DFT results

Cu-site Ge in amorphous Cu50Zr50, mean over sites | PBEsol on r2SCAN geometries (remark: not checked against measurements; a learned potential made the glass; only 2 sites gave a value; sites were chosen for an easy hop of the host's atom) | binding energy to a neighboring Cu vacancy (positive = attractive) 0.05 eV